Computed values

- chalcopyrite BeSiAs2 (I-42d): HSEsol high-frequency dielectric constant 9.33, wavenumber of the lowest optical phonon at the Γ point 125 cm⁻¹, maximum zone-center phonon frequency with LO-TO splitting 575 cm⁻¹
- ScSbTe3 (R3m, no. 160): DFT-r2SCAN high-frequency dielectric constant 17.87
- Sr3Nd4O9 (Cc): r2SCAN0 high-frequency dielectric constant 3.80, wavenumber of the lowest optical phonon at the Γ point 37 cm⁻¹, maximum zone-center phonon frequency with LO-TO splitting 566 cm⁻¹
- ZnSc2S4 (Fd-3m): DFT-r2SCAN high-frequency dielectric constant 6.79, wavenumber of the lowest optical phonon at the Γ point 101 cm⁻¹, maximum zone-center phonon frequency with LO-TO splitting 400 cm⁻¹, average polar-mode frequency ⟨ω⟩ 217 cm⁻¹
- MgCdSe2 (P-4m2, no. 115): r2SCANh high-frequency dielectric constant 4.99, wavenumber of the lowest optical phonon at the Γ point 63 cm⁻¹, maximum zone-center phonon frequency with LO-TO splitting 321 cm⁻¹
- Li4Ta3NbO12 (R3, no. 146): r2SCANh high-frequency dielectric constant 4.46, wavenumber of the lowest optical phonon at the Γ point 122 cm⁻¹, maximum zone-center phonon frequency with LO-TO splitting 927 cm⁻¹
- In2S3 (I41md): DFT-r2SCAN high-frequency dielectric constant 4.44 [experiment: In2S3 (I41/amd): electronic permittivity 6.5]
- Fe6Ti4O15 (P-1, no. 2): HSE06, on the structure from r2SCAN+U high-frequency dielectric constant 6.03
- alpha-ZnP2O6 (C2/c, no. 15): r2SCANh high-frequency dielectric constant 2.70, wavenumber of the lowest optical phonon at the Γ point 101 cm⁻¹, maximum zone-center phonon frequency with LO-TO splitting 1360 cm⁻¹
- Mg2HgSe3 (Cc, no. 9): r2SCANh high-frequency dielectric constant 5.35, wavenumber of the lowest optical phonon at the Γ point 30 cm⁻¹, maximum zone-center phonon frequency with LO-TO splitting 324 cm⁻¹
- Co2Ge3O8 (Pmn2_1, no. 31): HSE06, on the structure from r2SCAN high-frequency dielectric constant 3.77
- GaCl2 (Pnna): r2SCANh high-frequency dielectric constant 3.15, wavenumber of the lowest optical phonon at the Γ point 11 cm⁻¹, maximum zone-center phonon frequency with LO-TO splitting 399 cm⁻¹
- SbB3O6 (C2, no. 5): r2SCANh high-frequency dielectric constant 3.16, wavenumber of the lowest optical phonon at the Γ point 134 cm⁻¹, maximum zone-center phonon frequency with LO-TO splitting 1550 cm⁻¹
- CdBe4Te5 (I-4m2, no. 119): HSEsol high-frequency dielectric constant 7.01, wavenumber of the lowest optical phonon at the Γ point 42 cm⁻¹, maximum zone-center phonon frequency with LO-TO splitting 530 cm⁻¹
- InAl2N3 (Cmc21): HSEsol high-frequency dielectric constant 4.84, wavenumber of the lowest optical phonon at the Γ point 134 cm⁻¹, maximum zone-center phonon frequency with LO-TO splitting 864 cm⁻¹
- BaPbAl4O8 (Imm2, no. 44): DFT-HSE06 high-frequency dielectric constant 3.18, wavenumber of the lowest optical phonon at the Γ point 64 cm⁻¹, maximum zone-center phonon frequency with LO-TO splitting 940 cm⁻¹
- CaLaFeSbO6 (P1, no. 1): HSE06, on the structure from r2SCAN+U high-frequency dielectric constant 4.02
- Cd2SnO4 (Pbam, no. 55): r2SCANh high-frequency dielectric constant 4.39, wavenumber of the lowest optical phonon at the Γ point 78 cm⁻¹, maximum zone-center phonon frequency with LO-TO splitting 628 cm⁻¹
- La3Ga3Al2SnO14 (P321): r2SCANh high-frequency dielectric constant 3.52, wavenumber of the lowest optical phonon at the Γ point 15 cm⁻¹, maximum zone-center phonon frequency with LO-TO splitting 851 cm⁻¹
- Li2CaGeO4 (I-42m, no. 121): DFT-r2SCAN high-frequency dielectric constant 3.13, wavenumber of the lowest optical phonon at the Γ point 184 cm⁻¹, maximum zone-center phonon frequency with LO-TO splitting 811 cm⁻¹, average polar-mode frequency ⟨ω⟩ 254 cm⁻¹
- Sr2V3O9 (Cc): HSE06, on the structure from r2SCAN+U high-frequency dielectric constant 3.86
- Na3LaO3 (Pm-3m, no. 221): r2SCANh high-frequency dielectric constant 3.17, wavenumber of the lowest optical phonon at the Γ point 131 cm⁻¹, maximum zone-center phonon frequency with LO-TO splitting 535 cm⁻¹
- CdZnSi2P4 (I-4, no. 82): DFT-r2SCAN high-frequency dielectric constant 9.63, wavenumber of the lowest optical phonon at the Γ point 86 cm⁻¹, maximum zone-center phonon frequency with LO-TO splitting 509 cm⁻¹, max. principal static dielectric constant ε_s 11.8
- CuB4O7 (Cmcm): HSE06, on the structure from r2SCAN+U high-frequency dielectric constant 3.23